Calculated properties

Compound	Symmetry	Case	Functional	Result
MgZrTeO6	P312	-	r2SCAN	volume 12.1 Å³ per atom
cubic Be2Pt (1 1 0)	#227	-	PBE	surface energy 1.73 J/m²
tetragonal BiLa2Cs	#139	NM calculation	PBE	volume 50.4 Å³ per atom
InP, doped with 10^16.72 cm⁻³ Zn, grown at 850 °C with anion share 0.55	-	-	r²SCAN	log10 of the holes per cm³ 16.71; acceptor level 0.0331 eV; log10 of the solubility per cm³ 19.58; supersaturation -0.973 eV
hexagonal AlTiNi2	#194	-	r2SCAN	formation energy -0.56 eV per atom
CuCrO4	Cmcm	-	r²SCAN+U	magnetic moment 0.00 μB per atom
TlMgCl3	Pnma	-	r²SCAN+U, scaled to measurement	energy of Mn²⁺'s emission from r2SCAN+U 1.94 eV
cubic CuPdY2 (3 3 1)	#225	-	PBE	surface energy 1.10 J/m²
trigonal ZrTeSe	#156	-	optB86b-vdW	formation energy -1.12 eV per atom
cubic Pt2Cs	#227	-	PBE	formation energy 0.12 eV per atom
defect chalcopyrite cadmium gallium sulfide	-	-	r²SCAN+rVV10	formation energy -0.84 eV per atom
BaTa2O3(AsO4)2	R-3c	-	r2SCAN	formation energy -2.45 eV per atom